First-principles data

Within SevenNet-0 (machine-learned potential), the (112̄0) surface plane of Y₂RhZn₆ in P3̄m1 (5.6 Å slab) is found to have a γ_surf of 1.07 J m⁻².